Simulation summary

orthorhombic Y2InSn3 (Cmmm, no. 65) was studied in r2SCAN, where its G equals 30 GPa and its tensile modulus equals 77 GPa.
The (111) surface of MnGaGe (P4/nmm) was studied in r2SCAN, where its γ_surf equals 0.9 J/m2.